Simulation summary

DFT-r2SCAN run on Cu₃K₈O₈ (space group P-1, triclinic) finished: net magnetic moment μ = 0.05 μ_B/atom
DFT-r2SCAN run on Mn₃O₆Pb (space group R3, rhombohedral) finished: net magnetic moment μ = 0.50 μ_B/atom
r2SCAN+U run on LiVTcO4 (space group Cm) finished: net magnetic moment μ = 0.00 μ_B/atom
DFT (LDA) run on Ba₃Sn₈ (space group P-3m1, trigonal) finished: net magnetic moment μ = 0.00 μ_B/atom
DFT-r2SCAN run on CuErS₂ (space group Pnma, orthorhombic) (remark: 4f moments left out) finished: net magnetic moment μ = 0.00 μ_B/atom
DFT-r2SCAN run on Ir₂LiNi (space group Imm2, orthorhombic) finished: net magnetic moment μ = 0.00 μ_B/atom
DFT-r2SCAN run on Ni₂SiTh (space group Pmma, orthorhombic) finished: net magnetic moment μ = 0.00 μ_B/atom
DFT-r2SCAN run on MnTiSe2 (space group P-3m1) finished: net magnetic moment μ = 0.00 μ_B/atom
DFT-r2SCAN run on NiMnSe2 (space group Pmma) finished: net magnetic moment μ = 0.00 μ_B/atom
DFT-r2SCAN run on trüstedtite (trinickel tetraselenide) finished: net magnetic moment μ = 0.06 μ_B/atom
r2SCAN+rVV10 run on Cu₄Na₂OSe₂ (space group I4/mmm, tetragonal) finished: net magnetic moment μ = 0.00 μ_B/atom
DFT-r2SCAN run on Al₂CrO₁₁V₂ (space group P1, triclinic) finished: net magnetic moment μ = 0.00 μ_B/atom